| Compound | Space group | System | Functional | Remark | Result |
|---|---|---|---|---|---|
| LiNi8 | I4/mmm, No. 139 | - | HISS | - | computed energy band gap 0.00 eV |
| NiSnSe3 | C2/m | - | r2SCAN+rVV10 | - | D_calc 5.469 g/cm³; mean nearest-neighbor separation 2.414 angstrom; length of lattice vector a 15.40 angstrom; b 3.617 angstrom; c 9.401 angstrom; cell angle beta (conventional cell) 106.1 ° |
| MoMgBa2O6 | P4/mmm, No. 123 | P4/mmm order with 67% unlike pairs | r2SCAN | - | E − E(Fm-3m ordering) 84.54 meV atom⁻¹ |
| hexagonal lithium peroxide | P63/mmc, No. 194 | -1.5% biaxial strain in the (10-10) plane | r2SCAN | doubtful | hole effective mass mh* harmonically averaged over directions 2.293 m_e |